Computed values

Q: What does PET-OMat-S (machine-learned potential) give for In₈Co (P6̄2m)?
A: The heat of formation is 0.06 eV per atom.

Task: estimate the AM05 result for InCd₂AgSe₄ (I4̄2m).
Answer: heat of formation -0.44 eV per atom